low-density amorphous InGaZnO4 (4.75 g/cm³), Ga atom (bonded to 5 O at 1.83 to 2.12 Å), no defects, quench #6
functional: LAK on r²SCAN geometries
remark: such values missed their lab check; a learned potential made the glass
quadrupole coupling C_Q of ⁷¹Ga: -17.9 MHz